{"formula": "β-Si₃N₄(0001) surface with 6.0 NH₂ and 6.0 NH groups per nm²", "case": "surface N atom (bonded to 2 Si, and to Si of the adsorbate; 1.3 Å below the adsorbate-free surface's top heavy atom) beside the adsorbed product of the step N-H* + N-SiCl3* → (N)2SiCl2* + HCl (earlier: SiCl4 binds at N-H and loses Cl as HCl), adsorbate coverage of 0.67 per nm²", "xc": "r²SCAN+rVV10", "remark": "the product may have lower forms", "smallest bonded N–Si distance [Å]": 1.77, "longest N–Si bond [Å]": 1.79, "interatomic distance of the N-Si bond (substrate to adsorbate) [Å]": 1.71}